Calculated properties

Crystal, Symmetry, Method, Volume [Å³/atom]
ScNiPtZn, "I-4m2, no. 119", r2SCAN, 15
Li2YScAg2In2, "P-4m2, no. 115", r2SCAN, 19
Ba3PoO6, P21/c, r2SCAN, 18
Fr2CdH4, "Pnma, no. 62", r2SCAN, 25
Cs2AgMnCl5, "Cmc21, no. 36", r²SCAN+U+rVV10, 30
LiAgSe, Fddd, r2SCAN, 21
Y2Au4ZnAl3, "P-4m2, no. 115", r2SCAN, 19
Nb2Cr3B4, "P21/c, no. 14", r2SCAN, 10